Calculated properties

We ran r2SCAN+rVV10 on an unsupported 8-cation-layer (101) slab cleaved from ferroelectric o-HfO2 (Pca21) (c-axis polarization, 4 H2O added to each side of the slab, in-plane cell area 36 Å²) (remark: not checked against measurements; it may have no barrier to the lower form; only metastable) and found that its effective co-ordination number of cation layer 1, counting inwards from the face with positive bound polarisation charge is 6.5, its effective co-ordination number of cation layer 2, counting inwards from the face with positive bound polarisation charge is 6.5, its effective co-ordination number of cation layer 3, counting inwards from the face with positive bound polarisation charge is 6.6, its effective co-ordination number of cation layer 4, counting inwards from the face with positive bound polarisation charge is 6.5, its effective co-ordination number of cation layer 5, counting inwards from the face with positive bound polarisation charge is 6.6 and its effective co-ordination number of cation layer 6, counting inwards from the face with positive bound polarisation charge is 6.4. We ran r2SCAN+rVV10 on an m-Hf0.5Zr0.5O2 (001) slab in vacuum (P21/c, 6 cation layers) (Hf planes alternating with Zr planes, each surface with 2 excess O bound as peroxo species per 27 Å² cell) (remark: not checked against measurements) and found that its cation layer 1 effective coordination number (layers numbered from the higher-vacuum-level side) is 6.6, its cation layer 2 effective coordination number (layers numbered from the higher-vacuum-level side) is 6.5, its cation layer 3 effective coordination number (layers numbered from the higher-vacuum-level side) is 6.6, its cation layer 4 effective coordination number (layers numbered from the higher-vacuum-level side) is 6.6, its cation layer 5 effective coordination number (layers numbered from the higher-vacuum-level side) is 6.5 and its cation layer 6 effective coordination number (layers numbered from the higher-vacuum-level side) is 6.7. When an m-ZrO2 (100) slab in vacuum (P21/c, 6 cation layers) (bare slab subjected to a biaxial strain of +3%) is calculated with r2SCAN+rVV10 (remark: not checked against measurements), the cation layer 1 effective coordination number (layers numbered from the surface, mean of top and bottom) is 4.9, the cation layer 2 effective coordination number (layers numbered from the surface, mean of top and bottom) is 6.5 and the cation layer 3 effective coordination number (layers numbered from the surface, mean of top and bottom) is 6.5.